DFT results

Within DFT-PBEsol, an Ag atom occupying a Pt lattice site (Ag<sub>Pt</sub>) in RuPt<sub>2</sub>Al<sub>4</sub> (#166) (1/8 substitution) (remark: doubtful) is found to have a DOS within ~0.4 eV of E<sub>F</sub> of 0.226 states/eV per atom. Within vdW-DF, a Ga atom occupying a Sn lattice site (Ga<sub>Sn</sub>) in Fe<sub>2</sub>MnSnN (#123) (12.5% Ga doping) (remark: doubtful) is found to have a DOS within ~0.4 eV of E<sub>F</sub> of 0.982 states/eV per atom and a spin polarization near the Fermi level of -18.83 %. Within hybrid DFT (HSE06), neutral Ni on the Ca site (Ni<sub>Ca</sub>) in CaNiSi<sub>3</sub> (#107) (supercell size: 25 atoms) is found to have a DOS within ~0.4 eV of E<sub>F</sub> of 0.267 states/eV per atom. Within OFR2, BaSrCaTaO<sub>6</sub> (#8) is found to have a DOS within ~0.4 eV of E<sub>F</sub> of 0.902 states/eV per atom. Within AM05, Sc2AsO (R-3m) is found to have a DOS within ~0.4 eV of E<sub>F</sub> of 0.393 states/eV per atom. PtBiSb (#198) was studied in r2SCAN+D3(BJ)-ATM+SOC, where its DOS within ~0.4 eV of E<sub>F</sub> equals 0.253 states/eV per atom. Within DFT-PBEsol, a Sb atom occupying an As lattice site (Sb<sub>As</sub>) (next to 6 Ti) in TiNbCAs (#187) (1/8 substitution) is found to have a DOS within ~0.4 eV of E<sub>F</sub> of 0.372 states/eV per atom. Mg<sub>14</sub>NbCu (#187) was studied in AM05, where its DOS within ~0.4 eV of E<sub>F</sub> equals 0.469 states/eV per atom. Within AM05, A-site-ordered perovskite LuFe<sub>4</sub>Cu<sub>3</sub>O<sub>12</sub> is found to have a DOS within ~0.4 eV of E<sub>F</sub> of 0.581 states/eV per atom and a largest on-site spin moment of 2.493 μB. Neutral Sb on the Ga site (Sb<sub>Ga</sub>) (site 1 of 2) in InGaSb<sub>2</sub> (#160) (supercell size: 32 atoms) was studied in DFT (r2SCAN), where its DOS within ~0.4 eV of E<sub>F</sub> equals 0.140 states/eV per atom. Ni substituting for Au in AuGa (Pnma) (1 in 16) was studied in DFT-PBEsol, where its DOS within ~0.4 eV of E<sub>F</sub> equals 0.260 states/eV per atom. Within optB88-vdW, Cl substituting for S (site 2 of 6) in NbSn4S6Se4 (P3m1) (1 in 24) is found to have a DOS within ~0.4 eV of E<sub>F</sub> of 0.249 states/eV per atom.